DFT results

orthorhombic Cs2TlPO4 [No. 44]; DFT (PBEsol); cell volume per atom: 20.9 A^3/atom
trigonal Mg2CdZnS4 [No. 156], P3m1 chemical order, 30% hetero-pairs; SCAN+rVV10; calculated band gap Eg: 2.33 eV
orthorhombic Sr3ZnO4 [No. 38]; r2SCAN meta-GGA (remark: doubtful); hole conductivity effective mass (directional harmonic mean): 7.024 m₀
triclinic CoPtSe4 [No. 1]; HSE06 hybrid DFT (remark: doubtful: it includes the strain energy of another functional's geometry); E_form: -0.38 eV atom⁻¹